Simulation summary

formula & symmetry & case & functional & remark & result \\
\hline
Al2CuCo & Fm-3m, cubic & - & PBEsol & - & average DOS within approximately ±0.2 eV of the Fermi level 0.520 states/eV per atom; average Fermi velocity 5.470 10⁵ m/s; G_Hill 70.11 GPa; modulus of elasticity (Hill average) 183.7 GPa; C11 202.6 GPa; C12 140.9 GPa \\
PtBa2Si & R3m, rhombohedral & (11-20) surface plane, film 6.5 angstroms in thickness & PBEsol & - & average DOS within approximately ±0.2 eV of the Fermi level 1.126 states/eV per atom \\
Au4TiMg & P4/mmm, tetragonal & (110) surface plane, film 4.8 angstroms in thickness & HSE12s & - & average DOS within approximately ±0.2 eV of the Fermi level 0.707 states/eV per atom \\
Nb4W3 & - & (0001) film, about 13 Å thick ({111} on the underlying cubic axes), with Cr for the outermost W & r²SCAN & doubtful & average DOS within approximately ±0.2 eV of the Fermi level 0.881 states/eV per atom \\
Hf2CuGe2 & C2/m & (100) surface, 8.9 Å film & HSE06 & - & average DOS within approximately ±0.2 eV of the Fermi level 0.449 states/eV per atom \\
AuEuAs & P6_3/mmc, hexagonal & (11-20) surface plane, film 8.8 angstroms in thickness & PBEsol & doubtful & average DOS within approximately ±0.2 eV of the Fermi level 1.824 states/eV per atom \\
Zn2Ir3 & R-3m, rhombohedral & (10-11) surface plane, film 7.1 angstroms in thickness & HSE06 & - & average DOS within approximately ±0.2 eV of the Fermi level 0.493 states/eV per atom \\
PdRh2Ru & P4/mmm, tetragonal & (110) surface plane, film 3.8 angstroms in thickness & HSE06 & - & average DOS within approximately ±0.2 eV of the Fermi level 1.097 states/eV per atom \\
Sc3Au2CuZn3 & P-62m & (10-10) surface, 6.1 Å film & r²SCAN+SOC & - & average DOS within approximately ±0.2 eV of the Fermi level 0.761 states/eV per atom \\
Rh4Fe & I4/mmm, tetragonal & (001) surface plane, film 9.2 angstroms in thickness & BEEF-vdW & not the ground state & average DOS within approximately ±0.2 eV of the Fermi level 1.728 states/eV per atom; spin polarisation in the vicinity of the Fermi level 4.60 %; largest local spin magnetic moment μ_spin 2.770 μ_B \\
InAg2 & Cmcm, orthorhombic & (001) surface plane, film 12.0 angstroms in thickness & PBEsol & - & average DOS within approximately ±0.2 eV of the Fermi level 0.288 states/eV per atom \\
ZnCaBa4 & P4/mmm, tetragonal & - & vdW-DF2 & - & average DOS within approximately ±0.2 eV of the Fermi level 1.558 states/eV per atom \\
RhTi5Sb2 & I4/mcm, tetragonal & (101) surface plane, film 6.9 angstroms in thickness & HSE06 & - & average DOS within approximately ±0.2 eV of the Fermi level 0.689 states/eV per atom \\
Au2PdTi & Pmmn, orthorhombic & - & rev-vdW-DF2 & - & average DOS within approximately ±0.2 eV of the Fermi level 0.647 states/eV per atom \\
CaBa5 & P-62m, hexagonal & (10-10) surface plane, film 12.8 angstroms in thickness & HSE12s & doubtful: the cells may differ in a second way, such as a distortion that only some of them made, so their differences needn't come from the stated change & average DOS within approximately ±0.2 eV of the Fermi level 1.514 states/eV per atom \\
AlTi & R-3m, rhombohedral & (0001) surface plane, film 9.1 angstroms in thickness & HSE06 & - & average DOS within approximately ±0.2 eV of the Fermi level 0.279 states/eV per atom \\
MnYGe & - & (001) thin film, ~14 Å thick, indexed on the ordered crystal's axes, outermost Y replaced by Mg & HISS & - & average DOS within approximately ±0.2 eV of the Fermi level 0.228 states/eV per atom; spin polarisation in the vicinity of the Fermi level -47.90 %; largest local spin magnetic moment μ_spin 4.051 μ_B \\
Rh2B & - & (001) film, about 8 Å thick & HSE06 & - & average DOS within approximately ±0.2 eV of the Fermi level 0.492 states/eV per atom \\
Ni2Co3Ru2 & R3m, rhombohedral & - & BEEF-vdW & - & average DOS within approximately ±0.2 eV of the Fermi level 1.493 states/eV per atom; spin polarisation in the vicinity of the Fermi level -31.43 %; largest local spin magnetic moment μ_spin 1.583 μ_B \\
Zn2Au2Pd5 & C2/m, monoclinic & (001) surface plane, film 11.3 angstroms in thickness & r²SCAN & - & average DOS within approximately ±0.2 eV of the Fermi level 0.536 states/eV per atom \\
LaPd2Ga & R-3m & - & r²SCAN & - & average DOS within approximately ±0.2 eV of the Fermi level 0.514 states/eV per atom; average Fermi velocity 5.478 10⁵ m/s \\
CuAu & Pm-3m, cubic & - & rev-vdW-DF2 & - & average DOS within approximately ±0.2 eV of the Fermi level 0.305 states/eV per atom; average Fermi velocity 10.90 10⁵ m/s \\
PdTiP & Pnma, orthorhombic & (001) surface plane, film 14.6 angstroms in thickness & HSE12s & - & average DOS within approximately ±0.2 eV of the Fermi level 0.526 states/eV per atom \\
Zr2TaRh & P4/mmm & - & LDA & - & average DOS within approximately ±0.2 eV of the Fermi level 0.903 states/eV per atom; average Fermi velocity 3.605 10⁵ m/s \\